amorphous InGaZnO4 (cooled at 3 K/ps), Ga atom (bonded to 4 O; 3.42 Å from the defect) at an O vacancy holding one H (charge +1; as H on metal; the missing O was bonded to 2 In, 1 Ga and 1 Zn; nearest metals In at 2.1 Å, Zn at 2.2 Å, Ga at 2.2 Å, In at 2.8 Å and Ga at 3.3 Å); HSE06 on r²SCAN geometries (remark: such values missed their lab check; a learned potential made the glass; includes a lasting rearrangement of the glass); ⁷¹Ga quadrupole coupling C_Q (eQV_zz/h): 12.3 MHz